Calculated properties

Co2Fe (space group No. 15), +2.4% axial strain along [010] at fixed cross-section | DFT (PBEsol) | wavenumber of the lowest-lying optical phonon at the Brillouin zone centre (negative if imaginary) 76.45 cm^-1
TiAl3-type VPt3, biaxially strained by +3% in the (100) plane | DFT (r2SCAN) | wavenumber of the lowest-lying optical phonon at the Brillouin zone centre (negative if imaginary) 94.18 cm^-1
Mg4CuGa (space group I422) | PET-MAD-S 1.6 (machine-learned potential) | wavenumber of the lowest-lying optical phonon at the Brillouin zone centre (negative if imaginary) 123.0 cm^-1
cubic perovskite CsCaCl3 | DFT (PBEsol) | wavenumber of the lowest-lying optical phonon at the Brillouin zone centre (negative if imaginary) 43.29 cm^-1
InAl2B2N5 (space group No. 44), uniaxial [001] strain of -3% | DFT (r2SCAN) | wavenumber of the lowest-lying optical phonon at the Brillouin zone centre (negative if imaginary) 136.1 cm^-1
Ir2CuPtAl4 (space group No. 21) | PET-OMat-S (machine-learned potential) | wavenumber of the lowest-lying optical phonon at the Brillouin zone centre (negative if imaginary) 73.47 cm^-1
CdInSbS (space group No. 160) | PET-OMAD-S (machine-learned potential) | wavenumber of the lowest-lying optical phonon at the Brillouin zone centre (negative if imaginary) 39.38 cm^-1
4H-SiC (space group No. 186), applied [0001]–[1-100] shear of +4.5% | non-SCC DFTB (tight binding) | wavenumber of the lowest-lying optical phonon at the Brillouin zone centre (negative if imaginary) 200.4 cm^-1
Cd4SnS5 (space group No. 139), at a pressure of 2 GPa | DFT (r2SCAN) | wavenumber of the lowest-lying optical phonon at the Brillouin zone centre (negative if imaginary) 42.69 cm^-1
orthorhombic CsPbBr3 | DFT (r2SCAN) | wavenumber of the lowest-lying optical phonon at the Brillouin zone centre (negative if imaginary) 19.14 cm^-1 | average ε∞ 3.635 | mean long-wavelength refractive index 1.907
Li3YSc2S3Te3 (space group No. 157), biaxially strained by +0.8% in the (10-10) plane | PET-OMAD-S (machine-learned potential) | wavenumber of the lowest-lying optical phonon at the Brillouin zone centre (negative if imaginary) 61.65 cm^-1
CdGePSb (space group No. 24), in the CdGePAs lattice | PET-OMat-S+D3(BJ) (machine-learned potential) | wavenumber of the lowest-lying optical phonon at the Brillouin zone centre (negative if imaginary) -29.01 cm^-1